| crystal | case | method | remark | result |
|---|---|---|---|---|
| amorphous HfO2 with 6.7 OH per nm² | reaction O-H* + Si(nPr)Cl3 → O-Si(nPr)Cl2* + HCl (Si(nPr)Cl3 = trichloro(propyl)silane), 1.19 nm² cell, gas at 10 Pa | transition-state theory on optB88-vdW//r2SCAN+rVV10 | r2SCAN+rVV10 missed its lab check on sticking probabilities; a higher saddle may lie on the way; includes a rearrangement of the surface; one patch of a glass that a learned potential made; other bonds change too; the saddle may be that of another motion | log10 of the net rate per site in s⁻¹, ignoring competing reactions (150 °C) 3.9; log10 of the net rate per site in s⁻¹, ignoring competing reactions (250 °C) 3.0; log10 of the net rate per site in s⁻¹, ignoring competing reactions (350 °C) 2.3; log10 of the net rate per site in s⁻¹, ignoring competing reactions (450 °C) 1.8 |
| clean (110) facet of W | reaction HfCl4 → HfCl3* + Cl* at a full inhibitor layer of pinacolborane (bound by HBpin → BC6H12O2* + ½ H2; 2.7 per nm²), less one molecule per cell,, A = 1.48 nm², P = 10 Pa | transition-state theory on rev-vdW-DF2//r2SCAN+rVV10 | not checked against measurements; the inhibitors move aside, over an unknown barrier; the product can fall back, so it assumes a further step that takes 1 s; with estimated vibrations | log10 of the net rate per site in s⁻¹, ignoring competing reactions (150 °C) -2.3; log10 of the net rate per site in s⁻¹, ignoring competing reactions (250 °C) -1.7; log10 of the net rate per site in s⁻¹, ignoring competing reactions (350 °C) -1.4 |
| OH-terminated amorphous SiO₂ (4.1 OH nm⁻²) | reaction CCTBA → Co2(CO)5(C6H10)* + CO (CCTBA = dicobalt hexacarbonyl tert-butylacetylene) at a full inhibitor layer of (dimethylamino)trimethylsilane (bound by SiMe3(NMe2) + H* → SiC3H9* + C2H7N; 2.8 per nm²), A = 1.45 nm², P = 10 Pa | transition-state theory on HSE06-D3(BJ)//r2SCAN+rVV10 | not checked against measurements; from a constrained structure, not a true saddle; its electronic state is in doubt; one patch of a glass that a learned potential made; the final products' energy is unknown; the slab has a lower form; with estimated vibrations | log10 of the net rate per site in s⁻¹, ignoring competing reactions (150 °C) -41.8; log10 of the net rate per site in s⁻¹, ignoring competing reactions (250 °C) -33.9; log10 of the net rate per site in s⁻¹, ignoring competing reactions (350 °C) -28.5 |
| bare TiN(100) slab | reaction Mo(CO)6 → Mo(CO)5* + CO* at a full inhibitor layer of pivalic acid (bound by tBuCOOH → C5H9O2* + ½ H2; 3.9 per nm²), less one molecule per cell,, A = 1.78 nm², P = 10 Pa | transition-state theory on optB88-vdW//r2SCAN+rVV10 | not checked against measurements; its electronic state is in doubt; with estimated vibrations | log10 of the net rate per site in s⁻¹, ignoring competing reactions (150 °C) -29.7; log10 of the net rate per site in s⁻¹, ignoring competing reactions (250 °C) -24.4; log10 of the net rate per site in s⁻¹, ignoring competing reactions (350 °C) -20.8 |